Calculated properties

1. AgZn2GaSe2S2 (Cm): derived from AMSET without the carriers' screening of phonons (r²SCAN's bands fitted to HSE06's, with spin-orbit coupling), and from the phonons' Boltzmann equation (r²SCAN+rVV10) figure of merit zT at 600 K and optimal electron doping, with κl scaled from its 300 K value 0.236
2. magnesium indium selenide (Mg3In2Se6) (R-3m), temperature: 300: derived from AMSET without the carriers' screening of phonons (r²SCAN's bands fitted to HSE06's, with spin-orbit coupling), and from the phonons' Boltzmann equation (r²SCAN+rVV10) figure of merit zT at 600 K and optimal electron doping, with κl scaled from its 300 K value 0.079
3. barium indium telluride (BaIn2Te4) (Cccm): derived from AMSET without the carriers' screening of phonons (r²SCAN's bands fitted to HSE06's, with spin-orbit coupling), and from the phonons' Boltzmann equation (r²SCAN+rVV10) figure of merit zT at 600 K and optimal electron doping, with κl scaled from its 300 K value 0.326
4. Zn2SiTe4 (I-42m): derived from AMSET without the carriers' screening of phonons (r²SCAN's bands fitted to HSE06's, with spin-orbit coupling), and from the phonons' Boltzmann equation (r²SCAN) figure of merit zT at 600 K and optimal electron doping, with κl scaled from its 300 K value 0.151
5. MgCdSeS (P3m1): derived from AMSET without the carriers' screening of phonons (r²SCAN's bands fitted to HSE06's, with spin-orbit coupling), and from the phonons' Boltzmann equation (r²SCAN) figure of merit zT at 600 K and optimal electron doping, with κl scaled from its 300 K value 0.0438
6. rhodium tin sulfide (Rh2Sn3S3) (R-3): derived from AMSET without the carriers' screening of phonons (r²SCAN's bands fitted to HSE06's, with spin-orbit coupling), and from the phonons' Boltzmann equation (r²SCAN+rVV10) figure of merit zT at 600 K and optimal electron doping, with κl scaled from its 300 K value 0.21
7. ZnSiAsP (I212121): derived from AMSET without the carriers' screening of phonons (r²SCAN's bands fitted to HSE06's, with spin-orbit coupling), and from the phonons' Boltzmann equation (r²SCAN) figure of merit zT at 600 K and optimal electron doping, with κl scaled from its 300 K value 0.2079
8. lanthanum magnesium nickel oxide (La2MgNiO6) (R-3): derived from AMSET without the carriers' screening of phonons (r²SCAN's bands fitted to HSE06's, with spin-orbit coupling), and from the phonons' Boltzmann equation (r²SCAN+U) figure of merit zT at 600 K and optimal electron doping, with κl scaled from its 300 K value 0.176
9. Cu2BeSiS4 (I-42m): derived from AMSET without the carriers' screening of phonons (r²SCAN's bands fitted to HSE06's, with spin-orbit coupling), and from the phonons' Boltzmann equation (r²SCAN) figure of merit zT at 600 K and optimal electron doping, with κl scaled from its 300 K value 0.264
10. indium gallium zinc oxide (ZnInGaO4) (R3m): derived from AMSET without the carriers' screening of phonons (r²SCAN's bands fitted to HSE06's, with spin-orbit coupling), and from the phonons' Boltzmann equation (r²SCAN) figure of merit zT at 600 K and optimal electron doping, with κl scaled from its 300 K value 0.012
11. Bi2OSe2 (P4/nmm): derived from AMSET without the carriers' screening of phonons (r²SCAN's bands fitted to HSE06's, with spin-orbit coupling), and from the phonons' Boltzmann equation (r²SCAN+rVV10) figure of merit zT at 600 K and optimal electron doping, with κl scaled from its 300 K value 0.77
12. potassium copper telluride (KCuTe) (P63/mmc): derived from AMSET without the carriers' screening of phonons (r²SCAN's bands fitted to HSE06's, with spin-orbit coupling), and from the phonons' Boltzmann equation (r²SCAN) figure of merit zT at 600 K and optimal electron doping, with κl scaled from its 300 K value 0.16
13. Cd5TeS4 (I-4), temperature: 600, bands: hse06, carriers: electrons, doping: 19: derived from AMSET without the carriers' screening of phonons (r²SCAN's bands fitted to HSE06's, with spin-orbit coupling), and from the phonons' Boltzmann equation (r²SCAN+rVV10) figure of merit zT at 600 K and optimal electron doping, with κl scaled from its 300 K value 0.098
14. Sc2Se2S (Fddd), temperature: 600, bands: hse06, carriers: electrons, doping: 19: derived from AMSET without the carriers' screening of phonons (r²SCAN's bands fitted to HSE06's, with spin-orbit coupling), and from the phonons' Boltzmann equation (r²SCAN) figure of merit zT at 600 K and optimal electron doping, with κl scaled from its 300 K value 0.253
15. Zn8TeSe7 (F-43m): derived from AMSET without the carriers' screening of phonons (r²SCAN's bands fitted to HSE06's, with spin-orbit coupling), and from the phonons' Boltzmann equation (r²SCAN) figure of merit zT at 600 K and optimal electron doping, with κl scaled from its 300 K value 0.0431
16. CdSiAsP (I212121): derived from AMSET without the carriers' screening of phonons (r²SCAN's bands fitted to HSE06's, with spin-orbit coupling), and from the phonons' Boltzmann equation (r²SCAN) figure of merit zT at 600 K and optimal electron doping, with κl scaled from its 300 K value 0.301
17. AgGa2AsSe2 (I-4m2): derived from AMSET without the carriers' screening of phonons (r²SCAN's bands fitted to HSE06's, with spin-orbit coupling), and from the phonons' Boltzmann equation (r²SCAN) figure of merit zT at 600 K and optimal electron doping, with κl scaled from its 300 K value 0.392
18. CuMg2AlSe4 (I-42m): derived from AMSET without the carriers' screening of phonons (r²SCAN's bands fitted to HSE06's, with spin-orbit coupling), and from the phonons' Boltzmann equation (r²SCAN+rVV10) figure of merit zT at 600 K and optimal electron doping, with κl scaled from its 300 K value 0.092
19. mercury cadmium selenide (HgCd3Se4) (P-43m): derived from AMSET without the carriers' screening of phonons (r²SCAN's bands fitted to HSE06's, with spin-orbit coupling), and from the phonons' Boltzmann equation (r²SCAN+rVV10) figure of merit zT at 600 K and optimal electron doping, with κl scaled from its 300 K value 0.311
20. beta-sodium gallate: derived from AMSET without the carriers' screening of phonons (r²SCAN's bands fitted to HSE06's, with spin-orbit coupling), and from the phonons' Boltzmann equation (r²SCAN+rVV10) figure of merit zT at 600 K and optimal electron doping, with κl scaled from its 300 K value 0.0219
21. Ag2MgGeS4 (Pc), temperature: 600, bands: hse06, carriers: electrons, doping: 19: derived from AMSET without the carriers' screening of phonons (r²SCAN's bands fitted to HSE06's, with spin-orbit coupling), and from the phonons' Boltzmann equation (r²SCAN) figure of merit zT at 600 K and optimal electron doping, with κl scaled from its 300 K value 0.5
22. chalcopyrite copper gallium sulfide (I-42d): derived from AMSET without the carriers' screening of phonons (r²SCAN's bands fitted to HSE06's, with spin-orbit coupling), and from the phonons' Boltzmann equation (r²SCAN+rVV10) figure of merit zT at 600 K and optimal electron doping, with κl scaled from its 300 K value 0.064
23. silver magnesium aluminum selenide (AgMg2AlSe4) (I-42m): derived from AMSET without the carriers' screening of phonons (r²SCAN's bands fitted to HSE06's, with spin-orbit coupling), and from the phonons' Boltzmann equation (r²SCAN) figure of merit zT at 600 K and optimal electron doping, with κl scaled from its 300 K value 0.167
24. zinc-blende beryllium polonide: derived from AMSET without the carriers' screening of phonons (r²SCAN's bands fitted to HSE06's, with spin-orbit coupling), and from the phonons' Boltzmann equation (r²SCAN+rVV10) figure of merit zT at 600 K and optimal electron doping, with κl scaled from its 300 K value 0.0871
25. ottemannite tin sesquisulfide: derived from AMSET without the carriers' screening of phonons (r²SCAN's bands fitted to HSE06's, with spin-orbit coupling), and from the phonons' Boltzmann equation (r²SCAN+rVV10) figure of merit zT at 600 K and optimal electron doping, with κl scaled from its 300 K value 0.695
26. orthorhombic indium monosulfide: derived from AMSET without the carriers' screening of phonons (r²SCAN's bands fitted to HSE06's, with spin-orbit coupling), and from the phonons' Boltzmann equation (r²SCAN+rVV10) figure of merit zT at 600 K and optimal electron doping, with κl scaled from its 300 K value 0.132
27. silver cadmium aluminum sulfide (AgCd2AlS4) (I-4): derived from AMSET without the carriers' screening of phonons (r²SCAN's bands fitted to HSE06's, with spin-orbit coupling), and from the phonons' Boltzmann equation (r²SCAN) figure of merit zT at 600 K and optimal electron doping, with κl scaled from its 300 K value 0.222
28. Bi2AsS2 (C2/m): derived from AMSET without the carriers' screening of phonons (r²SCAN's bands fitted to HSE06's, with spin-orbit coupling), and from the phonons' Boltzmann equation (r²SCAN+rVV10) figure of merit zT at 600 K and optimal electron doping, with κl scaled from its 300 K value 0.404
29. potassium aluminum telluride (KAlTe2) (I4/mcm): derived from AMSET without the carriers' screening of phonons (r²SCAN's bands fitted to HSE06's, with spin-orbit coupling), and from the phonons' Boltzmann equation (r²SCAN+rVV10) figure of merit zT at 600 K and optimal electron doping, with κl scaled from its 300 K value 0.208
30. ditellurium pentoxide (Te2O5) (P21): derived from AMSET without the carriers' screening of phonons (r²SCAN's bands fitted to HSE06's, with spin-orbit coupling), and from the phonons' Boltzmann equation (r²SCAN+rVV10) figure of merit zT at 600 K and optimal electron doping, with κl scaled from its 300 K value 0.0311
31. bismuth selenide (Bi2Se3) (Pnma): derived from AMSET without the carriers' screening of phonons (r²SCAN's bands fitted to HSE06's, with spin-orbit coupling), and from the phonons' Boltzmann equation (r²SCAN+rVV10) figure of merit zT at 600 K and optimal electron doping, with κl scaled from its 300 K value 0.473
32. magnesium cadmium oxide (MgCd2O3) (Cmc21): derived from AMSET without the carriers' screening of phonons (r²SCAN's bands fitted to HSE06's, with spin-orbit coupling), and from the phonons' Boltzmann equation (r²SCAN) figure of merit zT at 600 K and optimal electron doping, with κl scaled from its 300 K value 0.0362